{"compound": "clean 2×1-reconstructed Si(001) surface", "system": "band of the antisymmetric Sn-H stretch of SnH2 bonded to Ge (one mode per cell) at the reacting site after the step SnH4(g) → SnH3* + H* (at neighbouring atoms of two dimers in one row (bare Si and bare Ge)), cell area 2.4 nm²", "method": "rev-vdW-DF2", "remark": "the product may have lower forms", "average bond length for the stretching mode [angstrom]": 1.734}
{"compound": "gas-phase reaction Ti(NEt2)(OMe)3 → Ti(OMe)3 + NEt2", "method": "a collision-limit estimate on ωB97M-V//PBE0-D3(BJ)", "remark": "not checked against measurements; unsure, as CCSD(T) disagrees", "log10 of the upper limit to the high-pressure-limit rate constant (s⁻¹) at 200 °C": -9.9, "log10 of the upper limit to the high-pressure-limit rate constant (s⁻¹) at 300 °C": -4.6, "log10 of the upper limit to the high-pressure-limit rate constant (s⁻¹) at 400 °C": -0.9}
{"compound": "amorphous oxide of Ga and Zn in the atomic ratio 1:5", "system": "Zn atom (bonded to 4 O; 3.91 Å from the defect) at an O vacancy with one H 2.3 Å away (charge -1; as H on metal; the missing O was bonded to 1 Ga and 3 Zn; the metals nearest to the vacant site are Zn at 1.3 Å, Ga at 1.5 Å, Zn at 2.0 Å, Zn at 2.4 Å and Zn at 3.5 Å)", "method": "LAK on r2SCAN geometries", "remark": "such values missed their lab check; a learned potential made the glass; metals trap two of the electrons, and in HSE06 such forms are almost never as stable as charge +1", "⁶⁷Zn quadrupole coupling C_Q (eQV_zz/h) [MHz]": -14.6}
{"compound": "amorphous oxide of In and Zn in the atomic ratio 2:1", "system": "96 O atoms, quenched structure 4, no defects", "method": "LAK on r2SCAN geometries", "remark": "such values missed their lab check; a learned potential made the glass", "mean absolute ¹⁷O quadrupolar coupling constant C_Q over all sites [MHz]": 2.59, "mean absolute ¹⁷O quadrupolar coupling constant C_Q over the 24 sites coordinated by 3 metal atoms [MHz]": 3.99, "mean absolute ¹⁷O quadrupolar coupling constant C_Q over the 68 sites coordinated by 4 metal atoms [MHz]": 2.14, "mean absolute ¹⁷O quadrupolar coupling constant C_Q over the 4 sites coordinated by 5 metal atoms [MHz]": 1.68}
{"compound": "inward diffusion of F at the Ru/Si-terminated CsCl-type RuSi(110) surface", "system": "from the most stable adsorbed state of F to its most stable absorbed state at depth ≤ 2.15 Å, at 1.4 atoms/nm²", "method": "rev-vdW-DF2", "remark": "not checked against measurements; the shallow and deep sites lie at nearly one depth; rough, as the saddle is mainly a motion of other atoms; the saddle leads to a state with a displaced host atom", "ΔZPE‡ [eV]": 0, "prefactor of the rate constant at 300 °C [s⁻¹]": 1.4e+12}
{"compound": "a-Si:H with 10 at.% H (H12Si108 model)", "system": "reaction Si-Si + HCl → Si-Cl + H-Si of one molecule with one Si-Si bond, at a 2.41 Å bond chosen as representative, where the Si under attack is bound to 4 Si and the departing Si to 4 Si, the latter's back bonds at 90°, 107° and 118° to the bond", "method": "PBE0-D3(BJ) on r2SCAN+rVV10 geometries", "remark": "a learned potential made the glass; the highest of 2 saddles", "calculated Γ-point band gap of the cell at the transition state [eV]": 2.00}
{"compound": "amorphous-phase SnO2", "system": "reaction Sn-O + NH3 → Sn-NH2 + H-O of one molecule with one Sn-O bond, one bond chosen for a low-lying TS, d(Sn–O) = 2.05 Å, ∠Sn–O–Sn = 106° and 126° from this bond, 5 O on the attacked Sn, 3 Sn on the leaving O", "method": "transition-state theory on r2SCAN+rVV10", "remark": "not checked against measurements; a learned potential made the glass; other bonds change too; the search is unsure in glasses with a metal; the attacked bond doesn't fully break; no tunnelling or back reaction", "log10 of the rate in s⁻¹, normalized per bond, at the equilibrium gas loading for 1 bar and 400 °C": 3.2, "log10 of the rate in s⁻¹, normalized per bond, at the equilibrium gas loading for 1 bar and 900 °C": 3.8}
{"compound": "SiO2 on the polar planes of SiC (4H polytype)", "system": "C atom (bonded to 3 Si at 1.86 to 1.95 Å and 1 P at 1.89 Å; bonded to the added P; 1.4 Å into the 4H-SiC from the interface at the Si face (0001) of 4H-SiC) at a Si dangling bond (backed by three C) with P in place of the Si (charge 0; 0.6 Å into the 4H-SiC from the interface at the Si face (0001) of 4H-SiC) in a stack", "method": "PBEsol ΔSCF on HSE06 geometries", "remark": "atoms' shifts narrowly missed their lab check; one small model of the interface", "C 1s BE shift vs. the same atom without the defect [eV]": 0.39, "initial-state part of the defect-induced C 1s BE shift (same atom, with vs. without the defect) [eV]": 0.53, "final-state contribution to the C 1s core-level shift relative to the same atom without the defect [eV]": -0.14}
{"compound": "the reaction cyclo[C(C(CH2)(CH3))CHCHC(CH3)(O)CHCH]* + O* → cyclo[C(C(CH)(CH3))CHCHC(CH3)(O)CHCH]* + OH* on Ru(10-11)", "method": "r2SCAN+rVV10//rev-vdW-DF2", "remark": "not checked against measurements", "energy change of the surface reaction, each species adsorbed on its own [eV]": 0.26}
{"compound": "Cu on the Si site at the Si-terminated CoSi2(111)/Si-terminated 3C-SiC(111) coincidence interface", "system": "solute coverage 1 atom per 1.10 nm², 9:13 coincidence cell, 13.9° rotation, SiC strained 1.5% and 1.5%", "method": "PBEsol", "remark": "not checked against measurements; an idealized interface, with no sites tried inside the SiC", "energy change on moving the solute from a substitutional site in bulk CoSi2 to the most stable segregation site [eV]": -0.38}
{"compound": "perovskite BaTiO3 with 1 Ti replaced by Nb and 1 O by N in a supercell of 8 formula units", "system": "most stable configuration found, fully relaxed cell, monoclinic Cm, pseudocubic a ≤ b ≤ c, monodomain, constant strain, T = 0 K", "method": "PBEsol", "remark": "the same calculation in r2SCAN+rVV10 missed its lab check; seems to include a switch that may be irreversible; the cell is polar, so this may be a frozen ferroelectric's response", "secant permittivity along b between ±1 MV/cm": 237, "induced dipole moment per unit volume along b at 1 MV/cm (dielectrically stiffer sense) [μC/cm²]": 4.91, "stored energy density at 1 MV/cm along the b axis for the stiffer field polarity [J/cm³]": 2.30, "induced polarization ΔP at E = 1 MV/cm in the more polarizable sense of b [μC/cm²]": 36.81, "stored energy density U under an electric field of 1 MV/cm in the more polarizable sense along b [J/cm³]": 4.77}
{"compound": "MoO2I2(ads) → MoOI2(ads) + O(ads) on Mo(110) at an O precoverage of 10.7 nm⁻²", "system": "surface cell area 1.12 nm²", "method": "harmonic transition-state theory on r2SCAN+rVV10//rev-vdW-DF2", "remark": "the same calculation in rev-vdW-DF2 missed its lab check on clean surfaces' barriers; the layer rearranges into a higher form than its reference, and a lower one may exist; it may split as it lands; the layer has a lower arrangement that the search missed; the barrier may be far too high, as the path may not begin at the reactant's lowest pose", "log10 of the forward rate constant in s⁻¹ at 200 °C": 5.2, "log10 of the forward rate constant in s⁻¹ at 300 °C": 6.5, "log10 of the forward rate constant in s⁻¹ at 400 °C": 7.4}